CeHBrCl in P-6m2, #187 | HSE | computed least direct gap 4.10 eV
CaFeO2I in C2/m, #12 | HSE | computed least direct gap 2.47 eV | computed band gap with spin-orbit coupling 2.28 eV
ScWMoO6 in P-31c, #163 | HSE | computed least direct gap 2.23 eV
RbKS in Pnma | HSE | computed least direct gap 3.41 eV | computed band gap with spin-orbit coupling 3.41 eV